DFT results

Q: What does r2SCAN+rVV10 give for the reaction In(CH3)3(g) → In(CH3)2* + CH3* (dissociative adsorption) at two atoms of one trimer (bare As and bare As) on clean InAs (111)B substrate with the (2×2) surface structure (1.92 nm² cell) (remark: this method missed its lab check on barriers; other bonds change too)?
A: The backward reaction barrier is 0.98 eV.